DFT results

| Crystal | Symmetry | System | experimental value | Functional | Remark | Calculated band gap Eg [eV] |
|---|---|---|---|---|---|---|
| TiHfC₂ | C2/m, no. 12 | +1.2% (100) biaxial strain | - | PBEsol | - | 0.0 |
| Mo₃WO₁₂ | Pm, no. 6 | +0.5% (001) biaxial strain | - | PBE0 | - | 3.4 |
| In₂YN₃ | P3̄m1, no. 164 | - | - | r²SCAN | - | 1.4 |
| Sn₃SiO₈ | Pmmm, no. 47 | +1% (010) biaxial strain | - | r²SCAN+rVV10 | - | 1.3 |
| cubic Li₃Sb | - | -2.4% (111) biaxial strain | unstrained Li3Sb (β, Fm-3m): band gap = 1.25 eV | GW (G₀W₀@PBEsol) | - | 1.3 |
| ZrHfCaBaO₆ | Pmmm, no. 47 | pressurized to 3 GPa | - | PBEsol | - | 3.4 |
| SiC | R3̄m, no. 166 | +1.6% strain along [112̄0], no Poisson relaxation | unstrained SiC (4H, P63mc): band gap = 3.2 eV (300 K) | HSE06@PBE | - | 1.3 |
| Nb2O5 | Pmmn | - | Nb2O5 (amorphous): band gap = 3.4 eV | LDA | - | 2.0 |
| AlGaN₂ | I4₁/amd, no. 141 | - | - | PBEsol | - | 2.0 |
| W2Se3Te | P3m1 | - | - | GW (G₀W₀@PBE) | doubtful | 1.1 |
| CrWMoC2 | R3m | - | - | PBE | - | 0.0 |
| In4PAsSb2 | P3m1 | -2.25% biaxial strain in the (0001) plane | - | HSE06 | - | 0.0 |
| SnGeC₂ | Cm, no. 8 | - | - | HSE06@PBE | - | 2.8 |
| ScBN₂ | Aem2, no. 39 | at the lattice parameters of AlBN₂ | - | r²SCAN+rVV10 | - | 1.3 |
| V3MoNi8 | C2/m | +1.2% shear strain between [001] and [010] | - | PBEsol | - | 0.0 |
| ZrRbCsF₆ | P3̄m1, no. 164 | -0.75% axial strain in the [11̄00] direction | - | HSE06@PBE | - | 9.6 |